DFT results

| compound | space group | functional | remark | formation energy [eV/atom] | lab value |
|---|---|---|---|---|---|
| Bi₅Ti₂O₁₂ | C2/m, #12 | PBEsol | - | -1.81 | - |
| TiBaAsPS₈ | P3, #143 | PET-OMAD-S+D3(BJ) (machine-learned potential) | - | -0.89 | - |
| W₄Nb₂Ta₂B₃C | Cm, #8 | r2SCAN+D3(BJ)-ATM | - | -0.33 | - |
| BaB₂SiTe₆ | P1, #1 | PBEsol | - | -0.24 | - |
| Ba₃GeS₅ | P4̄3m, #215 | PBEsol | - | -1.58 | - |
| Ni₅TiSb | P4/mmm, #123 | LDA | - | -0.31 | - |
| In₂Tl₃Cl₂Br₃ | Cm, #8 | PBEsol | - | -0.83 | - |
| In4SbPBi2 | I-4 | PBEsol | - | -0.02 | - |
| Ga₂ScN₃ | Cmc2₁, #36 | LDA | doubtful: it includes the strain energy of another functional's geometry | -1.33 | - |
| K₃O₄F | I4/mmm, #139 | SevenNet-0 (machine-learned potential) | - | -1.35 | - |
| Al3RhGa2 | Immm | HSE06 | - | -0.37 | - |
| SrBaO₄ | Cmmm, #65 | LDA | - | -2.22 | - |
| CuAgZnTiS4 | I-4 | PET-OMAD-S (machine-learned potential) | - | -0.72 | - |
| HfZrAuAg | P4mm | HSE06 | doubtful: it includes the strain energy of another functional's geometry | -0.35 | - |
| Al₃B₃As₄Sb₂ | P3m1, #156 | LDA | doubtful: it includes the strain energy of another functional's geometry | 0.13 | - |
| Cd₄SSe₃ | R3̄m, #166 | PET-OMat-S (machine-learned potential) | - | -0.48 | - |
| CdMgS₂ | P4̄m2, #115 | RPA@r2SCAN | - | -1.31 | - |
| wurtzite zinc selenide | - | RPA@r2SCAN | - | -0.90 | ZnSe (stilleite, F-43m): formation enthalpy = -163 kJ/mol, or -0.845 eV/atom |
| CdAgKSe₂ | P2/c, #13 | LDA | doubtful: it includes the strain energy of another functional's geometry | -0.57 | - |
| Ni₄PtZr | F4̄3m, #216 | r2SCAN | - | -0.50 | - |
| Bi₂Sn₂Te₅ | P3̄m1, #164 | PBEsol | doubtful: it includes the strain energy of another functional's geometry | -0.25 | - |
| Al2InP3 | P6322 | PBEsol | - | -0.18 | - |
| GaIn₃NP₂As | Pm, #6 | PET-OMAD-S (machine-learned potential) | - | -0.13 | - |
| RbCsS₂ | Imm2, #44 | LDA | doubtful: it includes the strain energy of another functional's geometry | -1.03 | - |